Simulation summary

At the PBEsol level, GeSb2Se4 in R-3m, rhombohedral (under biaxial strain of -1.5% in the (0001) plane) (remark: doubtful) shows an average DOS within approximately ±0.2 eV of the Fermi level of 0.369 states/eV per atom.

According to PBEsol, a two-dimensional structure of HfSTe (biaxially strained in plane by +1.2%) has an average DOS within approximately ±0.2 eV of the Fermi level of 0.198 states/eV per atom, a ΔE vs. the undeformed cell of 1.988 meV atom⁻¹ and a mean normal membrane stress (tension positive) of 0.848 N/m.